Calculated properties

Formula; Symmetry; Case; Functional; Result
YRh₅(303̄1) surface; No. 191; -; DFT-r2SCAN; WF 4.30 eV
YAgO₂; No. 194; strontium substituting for yttrium; the study of a defect (r2SCAN, against HSE06's band edges); defect formation energy E_f (E_F at midgap, most favorable chemical potentials) 0.07 eV
InIrO₄; No. 14; -; DFT-r2SCAN; calculated electronic band gap 0.00 eV
MgPdTeO6; P321; -; DD-RSH-CAM with spin-orbit coupling; calculated electronic band gap 3.78 eV
spinel CdAl2S4; Fd-3m; -; r2SCAN+rVV10; E_f -1.16 eV atom⁻¹
NaSr₄SiS₄; No. 5; -; r2SCANh; calculated electronic band gap 1.60 eV
Lu₄Si₉O₃N₁₄; No. 8; -; DFT-r2SCAN; magnetic moment 0.00 Bohr magnetons per atom
Ba₂Ac₂GeSe₂S(001) surface; No. 51; -; DFT-r2SCAN; WF 2.20 eV
Rh₃Bi₄(311̄) surface; No. 12; -; r2SCAN+rVV10; WF 4.23 eV
CdTa₂O₆; No. 136; -; DFT-r2SCAN; calculated electronic band gap 3.24 eV
Ni3Al2Se6; P-3m1; -; r2SCAN+rVV10; "crystal density 5.30 g/cm³; cohesive energy 4.13 eV atom⁻¹"
WMo₃₅N₁₉; No. 8; -; DFT-r2SCAN; "elastic shear modulus 149 GPa; modulus of elasticity 386 GPa"